DFT results

crystal & space group & functional & result \\
\hline
orthorhombic Hg$_{3}$TlSb$_{2}$Br$_{3}$ & Pbcm, no. 57 & r²SCAN+rVV10 & field gradient Vzz (Tl) -4.47 ×10²¹ V/m²; field gradient's asymmetry (Tl) 0.25; field gradient Vzz (Sb) 15.0 ×10²¹ V/m²; field gradient's asymmetry (Sb) 0.27; quadrupole coupling size (Sb) 197 MHz; highest NQR line (Sb) 58.2 MHz \\
monoclinic Rb$_{2}$SHI & P2$_{1}$/m, no. 11 & r²SCAN+rVV10 & field gradient Vzz (H) 2.27 ×10²¹ V/m²; field gradient's asymmetry (H) 0.00; quadrupole coupling size (H) 0.157 MHz; highest NQR line (H) 0.118 MHz; field gradient Vzz (S) 19.5 ×10²¹ V/m²; field gradient's asymmetry (S) 0.04 \\
hexagonal calcium molybdenum nitride CaMoN$_{2}$ & P6$_{3}$/mmc, no. 194 & r2SCAN & field gradient Vzz (Ca) -4.11 ×10²¹ V/m²; field gradient's asymmetry (Ca) 0.00; quadrupole coupling size (Ca) 4.06 MHz; highest NQR line (Ca) 0.870 MHz; field gradient Vzz (Mo) -5.02 ×10²¹ V/m²; field gradient's asymmetry (Mo) 0.00 \\
orthorhombic intermetallic Ce$_{3}$Pb$_{2}$Sn$_{5}$ & Cmmm, no. 65 & r2SCAN & field gradient Vzz (Pb) 38.1 ×10²¹ V/m²; field gradient's asymmetry (Pb) 0.33 \\
BiAl₂Te₄ & P4/nnc, No. 126 & r²SCAN+rVV10 & field gradient Vzz (Bi) -63.4 ×10²¹ V/m²; field gradient's asymmetry (Bi) 0.00; quadrupole coupling size (Bi) 647 MHz; highest NQR line (Bi) 108 MHz; field gradient Vzz (Te) -12.8 ×10²¹ V/m²; field gradient's asymmetry (Te) 0.27 \\
tetragonal Rh$_{2}$BaGeP & I4mm, no. 107 & r2SCAN & field gradient Vzz (Ge) -3.53 ×10²¹ V/m²; field gradient's asymmetry (Ge) 0.00; quadrupole coupling size (Ge) 16.7 MHz; highest NQR line (Ge) 2.79 MHz; field gradient Vzz (P) -1.71 ×10²¹ V/m²; field gradient's asymmetry (P) 0.00 \\
orthorhombic Sm$_{3}$Si$_{2}$O$_{8}$Cl & Pnma, no. 62 & r2SCAN & field gradient Vzz (Si) 2.50 ×10²¹ V/m²; field gradient's asymmetry (Si) 0.87; field gradient Vzz (Cl) -5.45 ×10²¹ V/m²; field gradient's asymmetry (Cl) 0.77; quadrupole coupling size (Cl) 10.8 MHz; highest NQR line (Cl) 5.89 MHz \\
Sc2GeSb & Cmcm & r2SCAN & field gradient Vzz (Ge) -9.40 ×10²¹ V/m²; field gradient's asymmetry (Ge) 0.11; quadrupole coupling size (Ge) 44.6 MHz; highest NQR line (Ge) 7.42 MHz; field gradient Vzz (Sb) 2.30 ×10²¹ V/m²; field gradient's asymmetry (Sb) 0.14 \\
ErNi₂Ge₂ & I4/mmm, No. 139 & r2SCAN & field gradient Vzz (Ni) 0.68 ×10²¹ V/m²; field gradient's asymmetry (Ni) 0.00; quadrupole coupling size (Ni) 2.66 MHz; highest NQR line (Ni) 1.33 MHz; field gradient Vzz (Ge) 7.15 ×10²¹ V/m²; field gradient's asymmetry (Ge) 0.00 \\
monoclinic yttrium indium telluride YInTe$_{2}$ & P2/m, no. 10 & r²SCAN+rVV10 & field gradient Vzz (In) 6.62 ×10²¹ V/m²; field gradient's asymmetry (In) 0.76; quadrupole coupling size (In) 124 MHz; highest NQR line (In) 19.6 MHz \\
Ti4TaZn3 & P4/mmm & r2SCAN & field gradient Vzz (Ta) 15.5 ×10²¹ V/m²; field gradient's asymmetry (Ta) 0.00; quadrupole coupling size (Ta) 1187 MHz; highest NQR line (Ta) 254 MHz \\
hexagonal lithium barium copper arsenide LiBa$_{2}$CuAs$_{2}$ & P$\bar{6}$m2, no. 187 & r²SCAN+rVV10 & field gradient Vzz (Li) 0.39 ×10²¹ V/m²; field gradient's asymmetry (Li) 0.00; quadrupole coupling size (Li) 0.375 MHz; highest NQR line (Li) 0.188 MHz; field gradient Vzz (Ba) -5.57 ×10²¹ V/m²; field gradient's asymmetry (Ba) 0.00 \\